Calculated properties

- Ge(001)-(2×1):H, reaction H* + H* → H2(g) (recombinative desorption) with one atom from each of two neighbouring top atoms that aren't dimerised (GeH-H and GeH-H), A = 2.56 nm² per surface cell: transition-state theory on r2SCAN+rVV10 (remark: this method missed its lab check on barriers; a lower path may exist) log10[k(300 °C)/s⁻¹] -2.5, log10[k(400 °C)/s⁻¹] 0.2, log10[k(500 °C)/s⁻¹] 2.2
- (0001) surface of β-Si<sub>3</sub>N<sub>4</sub> terminated by OH (6.0 nm⁻²) and NH (6.0 nm⁻²), etch step (*N)2(*NH)Si(OH) + HF(g) + HF(g) → (*N)2SiF(OH)···*NH2 + HF(g) (HF adding across the Si-N back bond (to *NH), with a second HF as the proton's relay), simulation cell of 1.50 nm²: transition-state theory on rev-vdW-DF2//r2SCAN+rVV10 (remark: r2SCAN+rVV10 missed its lab check on barriers; a higher saddle may lie on the way; the products lie above the transition state; the surface is metastable, as it has a lower form) decadic logarithm of the barrier-crossing rate constant in s⁻¹ from the adsorbed state at 25 °C -3.3, decadic logarithm of the barrier-crossing rate constant in s⁻¹ from the adsorbed state at 250 °C 3.2, decadic logarithm of the barrier-crossing rate constant in s⁻¹ from the adsorbed state at 600 °C 6.6
- SiO<sub>2</sub>(101) surface (α-cristobalite) bearing 4.9 OH/nm² as single silanols, reaction In-O-H* + HfCl4 → In-O-HfCl3* + HCl (next cycle's ligand exchange; following O-H* + InMe3 → O-InMe2* + CH4 and then O-InMe2* + H2O → O-InMe(OH)* + CH4 and then O-InMe(OH)* + H2O → O-In(OH)2* + CH4; the grafted In is bonded to one O and one OH of the surface), A = 1.63 nm² per surface cell: transition-state theory on ωB97M-V//r2SCAN+rVV10 (remark: r2SCAN+rVV10 missed its lab check on barriers; the products lie above the transition state) log k (base 10, s⁻¹) referenced to the adsorbed state, T = 100 °C -2.8, log k (base 10, s⁻¹) referenced to the adsorbed state, T = 200 °C 0.7, log k (base 10, s⁻¹) referenced to the adsorbed state, T = 300 °C 2.9, log k (base 10, s⁻¹) referenced to the adsorbed state, T = 400 °C 4.5
- clean GaAs(001)-β2(2×4), reaction AsH2C(CH3)3(g) → AsHC(CH3)3* + H* (dissociative adsorption; AsHC(CH3)3 goes to the Ga atom and H to the As atom) at a threefold atom at the trench's edge and the dimer atom that it bears (bare Ga and bare As), A = 2.55 nm² per surface cell: transition-state theory on HSE06-D3(BJ)//r2SCAN+rVV10 (remark: r2SCAN+rVV10 missed its lab check on barriers) log k (base 10, s⁻¹) referenced to the adsorbed state, T = 400 °C 4.6, log k (base 10, s⁻¹) referenced to the adsorbed state, T = 550 °C 6.2, log k (base 10, s⁻¹) referenced to the adsorbed state, T = 700 °C 7.2
- bare Si(100), with buckled dimers (p(2×2)), etch step (*Si)2(*SiCl)SiCl → (*Si)2SiCl2 + *Si (Cl moving from its neighbour; once the site has reacted with 1 Cl2), 1.18 nm² cell: transition-state theory on r2SCAN+rVV10 (remark: this method missed its lab check on barriers) lg(k/s⁻¹) for passage over the barrier at 25 °C -17.8, lg(k/s⁻¹) for passage over the barrier at 250 °C -4.6, lg(k/s⁻¹) for passage over the barrier at 600 °C 2.4
- hydroxylated α-Al2O3(0001), with 15.3 bridging OH per nm², reaction O-H* + HfBr4 → O-HfBr3* + HBr (first ligand exchange), 1.37 nm² cell: transition-state theory on rev-vdW-DF2//r2SCAN+rVV10 (remark: r2SCAN+rVV10 missed its lab check on barriers; a lower path may exist) log k (base 10, s⁻¹) referenced to the adsorbed state, T = 100 °C -4.0, log k (base 10, s⁻¹) referenced to the adsorbed state, T = 200 °C -0.3, log k (base 10, s⁻¹) referenced to the adsorbed state, T = 300 °C 2.1, log k (base 10, s⁻¹) referenced to the adsorbed state, T = 400 °C 3.8
- otherwise H-covered 4H-SiC(000-1) with bilayer steps, reaction SiH3* + H* → SiH2* + H2(g) (elimination from an adsorbed fragment; the group's H leaves with the other site's H) at two neighbouring atoms of a step's edge (Si-SiH3 and Si-H), 2.62 nm² cell: transition-state theory on r2SCAN+rVV10 (remark: not checked against measurements) log10[k(1100 °C)/s⁻¹] 2.7, log10[k(1350 °C)/s⁻¹] 4.5, log10[k(1600 °C)/s⁻¹] 5.9
- a-Si<sub>2</sub>N<sub>2</sub>O (1.7 NH<sub>2</sub> nm⁻², 3.4 OH nm⁻², 3.4 NH nm⁻²), etch step (*NH)2(*O)SiF + HF(g) + H2O(g) → (*NH)(*O)SiF2 + *NH2 + H2O(g) (HF breaking the Si-N back bond, with H2O as the proton's relay), Si site with initial bond lengths Si–F 1.59 Å, Si–O 1.64 Å, Si–N 1.69 and 1.71 Å, 1.71 Å bond cleaved, 1.18 nm² cell: transition-state theory on RPBE//r2SCAN+rVV10 (remark: r2SCAN+rVV10 missed its lab check on barriers; its edge-sharing tetrahedra may be unusually reactive; one patch of a glass that a learned potential made; one site of one small amorphous model; the surface is metastable, as it has a lower form) decadic logarithm of the barrier-crossing rate constant in s⁻¹ from the adsorbed state at 25 °C -7.9, decadic logarithm of the barrier-crossing rate constant in s⁻¹ from the adsorbed state at 250 °C 0.3, decadic logarithm of the barrier-crossing rate constant in s⁻¹ from the adsorbed state at 600 °C 4.6
- otherwise clean 2×1 surface of fully strained Si<sub>0.5</sub>Ge<sub>0.5</sub>(001) on Si, in-plane strain −2.0%, reaction SiCl3* → SiCl2* + Cl* (decomposition of an adsorbed fragment; the group's Cl moves to a surface Si atom that is two bonds from its site, and its Si atom bonds to a surface Ge atom that is two bonds from its site) at the two atoms of one dimer (Si-SiCl3 and Si-Cl), A = 2.36 nm² per surface cell: transition-state theory on HSE06-D3(BJ)//r2SCAN+rVV10 (remark: r2SCAN+rVV10 missed its lab check on barriers; a state with two lone dangling bonds may have a lower, spin-polarized form; one random arrangement of the alloy; the reference surface relaxed to a lower form) log10[k(400 °C)/s⁻¹] 7.7, log10[k(600 °C)/s⁻¹] 9.0, log10[k(800 °C)/s⁻¹] 9.8, log10[k(1000 °C)/s⁻¹] 10.3
- clean strained Si(001)-(2×1), ε<sub>∥</sub> = −1.5%, reaction Te (adatom) + Si (top layer) → Te (top layer) + Si (adatom) (an adatom's exchange into the top layer), A = 2.29 nm² per surface cell: transition-state theory on rev-vdW-DF2//r2SCAN+rVV10 (remark: not checked against measurements) log10[k(400 °C)/s⁻¹] 0.8, log10[k(600 °C)/s⁻¹] 3.6, log10[k(800 °C)/s⁻¹] 5.3, log10[k(1000 °C)/s⁻¹] 6.5
- GaAs(110) surface without adsorbates, reaction Si (adatom) + Ga (top layer) → Si (top layer) + Ga (adatom) (an adatom's exchange into the top layer), A = 1.35 nm² per surface cell: transition-state theory on r2SCAN+rVV10 (remark: not checked against measurements) log10[k(400 °C)/s⁻¹] 6.5, log10[k(550 °C)/s⁻¹] 7.7, log10[k(700 °C)/s⁻¹] 8.5
- Ir(111) with a terrace F density of 1.0 per nm², etch step *IrF3 + *F → IrF4(g) (the Ir is an adatom, and takes F from the terrace), surface area of 1.02 nm² per cell: transition-state theory on rev-vdW-DF2//r2SCAN+rVV10 (remark: not checked against measurements; a higher saddle may lie on the way; a structure isn't fully relaxed; the products lie above the transition state) lg(k/s⁻¹) for passage over the barrier at 25 °C -1.1, lg(k/s⁻¹) for passage over the barrier at 250 °C 4.7, lg(k/s⁻¹) for passage over the barrier at 600 °C 7.8